Simulation summary

Se2Cl [C2/m], substitutional Sb on the Se site (Sb_{Se}) (3-fold site), 1 in every 24 substituted
functional: rVV10
calculated energy gap between occupied and unoccupied states: 0.000 eV

pyrite-type palladium pernitride [Pa-3], substitutional Ru on the Pd site (Ru_{Pd}), 1 in every 16 substituted
functional: r2SCAN+D3(BJ)-ATM+SOC
calculated energy gap between occupied and unoccupied states: 0.000 eV

potassium iron titanium oxide (KFeTi2O6) [C2/c], substitutional F on the O site (F_{O}) (site 3 of 3), 1 in every 24 substituted
functional: HISS
remark: not the ground state
calculated energy gap between occupied and unoccupied states: 2.346 eV
total spin moment m_s of the cell: 19 Bohr magnetons
largest local magnetic moment (spin contribution): 4.030 Bohr magnetons

trirutile Ta2VO6, substitutional Mg on the Ta site (Mg_{Ta}), 1 in every 8 substituted
functional: HSE06
remark: not the ground state
calculated energy gap between occupied and unoccupied states: 0.324 eV
total spin moment m_s of the cell: 9 Bohr magnetons
largest local magnetic moment (spin contribution): 2.438 Bohr magnetons